DFT results

* NaAu4Al4 [No. 97]: r²SCAN total magnetic moment per atom 0.00 μB per atom
* Pt6Si [P4/mmm]: r²SCAN total magnetic moment per atom 0.00 μB per atom
* Sr2ZrTeO6 [No. 12]: r²SCAN total magnetic moment per atom 0.00 μB per atom
* NbSbSeS [No. 156]: LDA total magnetic moment per atom 0.00 μB per atom
* Y2Rh3Ge [No. 166]: r²SCAN total magnetic moment per atom 0.00 μB per atom
* pseudowollastonite-type BaGeO3 [C2/c]: r2SCAN+rVV10 total magnetic moment per atom 0.00 μB per atom
* PbCdS2 [R-3m]: r²SCAN total magnetic moment per atom 0.00 μB per atom
* RhZn [No. 221]: r²SCAN total magnetic moment per atom 0.00 μB per atom
* TaVO5 [No. 63]: r2SCAN+rVV10 total magnetic moment per atom 0.00 μB per atom
* BaCaLu2F10 [I4/mmm]: r²SCAN total magnetic moment per atom 0.00 μB per atom
* CaAl2Si2-type BaMg2As2 [No. 164]: r²SCAN total magnetic moment per atom 0.00 μB per atom
* K3AuGe4 [No. 59]: r²SCAN total magnetic moment per atom 0.00 μB per atom